According to r2SCAN, Sc4GaS3 (space group I4/mmm) has a formation energy per atom of -1.75 eV per atom.
According to r2SCAN, inverse Heusler RuFe2Ge has a 3d-projected local density of states at the Fermi level per eV per iron atom of 0.66, a 4d-projected local density of states at the Fermi level per eV per ruthenium atom of 0.63, a 4s-projected local density of states at the Fermi level per eV per germanium atom of 0.013 and a 4p-projected local density of states at the Fermi level per eV per germanium atom of 0.14.